Computed values

G0W0@r2SCAN (with r2SCAN's spin-orbit coupling added) run on Zn2NCl (space group Pna21) finished: smallest direct bandgap in single-shot GW (G₀W₀) with spin–orbit effects = 4.12 eV, theoretical direct QP gap minus fundamental QP gap (G_0W_0, SOC included) = 0.00 eV
G0W0@r2SCAN (with r2SCAN's spin-orbit coupling added) run on ilmenite CdSnO3 (space group R-3) finished: smallest direct bandgap in single-shot GW (G₀W₀) with spin–orbit effects = 3.23 eV, theoretical direct QP gap minus fundamental QP gap (G_0W_0, SOC included) = 0.11 eV